Calculated properties

[HSE06 on r2SCAN+rVV10 geometries] free-standing HfO2 slab (parent phase: polar orthorhombic Pca21, orientation: (100), cation layers: 6), polar along c, each face carrying 1 H2O per 25 Å² surface cell (remark: the same calculation in r2SCAN+rVV10 missed its lab check): surface formation energy (mean of both faces, relative to the crystal and free H2O at 0 K) = 0.42 J/m2, binding energy per adsorbed H2O relative to the pristine film (negative for favorable binding) = -1.746 eV
[LDA on r2SCAN+rVV10 geometries] freestanding ZrO2 membrane with (100) faces and 6 cation layers, derived from the monoclinic P21/c polymorph, 28 Å² surface cell, 1 NH3 added to each of the top and bottom faces (remark: not checked against measurements): surface formation energy (mean of both faces, relative to the crystal and free NH3 at 0 K) = 0.78 J/m2, energy with respect to the bulk monoclinic (P21/c) phase and isolated NH3 at 0 K = 223.5 meV per cation, binding energy per adsorbed NH3 relative to the pristine film (negative for favorable binding) = -1.801 eV
[r2SCAN on r2SCAN+rVV10 geometries] free-standing Hf0.5Zr0.5O2 slab (parent phase: polar orthorhombic Pca21, orientation: (101), cation layers: 8), [001] polar axis, Hf and Zr on alternating atomic planes, adsorption of 2 H2O per face plus transfer of 1 H⁺ from the positive to the negative face in each 37 Å² cell (remark: not checked against measurements): surface formation energy (mean of both faces, relative to the crystal and free H2O at 0 K) = 0.22 J/m2, energy with respect to the bulk monoclinic (P21/c) phase and isolated H2O at 0 K = 118.4 meV per cation, parent-crystal ΔE vs. bulk monoclinic (P21/c) = 54.6 meV per cation, ΔE_ads per cell for H2O on the clean film (negative for exothermic adsorption) = -7.943 eV